r²SCAN+rVV10 gives the etch step (*Si)2(*SiCl)GeCl → the surface without it + GeCl2(g) (GeCl2 leaving, with its neighbour's Cl; Ge in place of the reacting Si atom) on Si(100)-(2×1), with one Cl on each dimer atom (1.18 nm² cell) (remark: this method missed its lab check on barriers; a spin crossing wasn't calculated; for the first to leave a perfect terrace; the products lie above the transition state; the saddle covers only part of the step) an activation barrier of 3.55 eV.
optB88-vdW//r²SCAN+rVV10 gives the reaction C4H9S* → C4H8 + SH* at a full inhibitor layer of butanethiol (bound by BuSH → C4H9S* + H*; 0.7 per nm²) on SiO2 (amorphous, dried, strained exposed Si, 1.4 free OH/nm²) (1.45 nm² cell) (remark: r2SCAN+rVV10 missed its lab check on layers' densities and losses; one patch of a glass that a learned potential made; the slab has a lower form) an activation barrier of 2.31 eV, a reaction energy (to the adsorbed products) of 0.79 eV, a reaction energy (to the separated products) of 1.39 eV and a desorption energy of the gaseous product of 0.60 eV.